Calculated properties

We ran r2SCAN ΔSCF on r2SCAN+rVV10 geometries on a surface Ti atom (bonded to 5 N, and to C of the adsorbate; 0.1 Å above the adsorbate-free surface's top heavy atom) beside the adsorbed product of the step ZnEt2 → ZnEt* + Et* on bare TiN(100) (coverage 0.86 per nm²) (remark: its lab check passed, but had no case like this; the product may have lower forms) and found that its Ti 2p3/2 binding energy shift relative to the substrate peak is 0.38 eV, its initial-state term of ΔEB(Ti 2p3/2) relative to the substrate line is 0.27 eV and its ΔBE_final(Ti 2p3/2) vs. substrate peak is 0.11 eV.

When a surface Ti atom (bonded to 7 Si, and to N of the adsorbate; 0.1 Å above the adsorbate-free surface's top heavy atom) beside reacted Ti(NEtMe)4 (split into C9H24N3Ti (on Si and Ti) and C3H8N (on Ti)) on bare C54-TiSi2(001) (coverage 0.64 per nm²) is calculated with r2SCAN ΔSCF on r2SCAN+rVV10 geometries (remark: its lab check passed, but had no case like this; the thin slab distorts; the surface is metastable, as it has a lower form; other products may be lower), the Ti 2p3/2 binding energy shift relative to the substrate peak is 0.59 eV, the initial-state term of ΔEB(Ti 2p3/2) relative to the substrate line is 0.88 eV and the ΔBE_final(Ti 2p3/2) vs. substrate peak is -0.29 eV.

When a Ti atom (in Br3Ti; bonded to 3 Br, and to 2 O of the surface) of the adsorbed product of the step O-H* + TiBr4 → O-TiBr3* + HBr on hydroxylated anatase TiO2(001), with 4.7 terminal OH per nm² (coverage 0.78 per nm²) is calculated with PBEsol ΔSCF on r2SCAN+rVV10 geometries (remark: not checked against measurements; the real surface's full reconstruction is left out; the product may have lower forms; less sure for a transition metal in a compound), the titanium 2p3/2 core-electron binding energy shift (ΔCEBE) from Ti bonded to 4 Br in gaseous TiBr4 is -1.16 eV.